Simulation summary

formula	symmetry	theory	formation energy from the elements [eV/atom]
CoRh$_3$O$_6$	C2	r2SCAN+U	-1.05
Ca$_2$Pd$_2$O$_5$	Pm	r2SCAN	-1.77
Ni7O8	Fm-3m	HSE06	-1.37
EuTa$_2$S$_6$	C2/c	r2SCAN	-1.31
La$_3$NbS$_5$	P6$_3$/m	r2SCAN+rVV10	-2.04
La$_6$Co$_5$GeC$_5$	Pmmm	r2SCAN	-0.28
BiAl3Te6	P-31m	r2SCAN+rVV10	-0.41
Li$_2$Mg$_4$BeSe$_6$	I$\bar{4}$	HSEsol	-1.22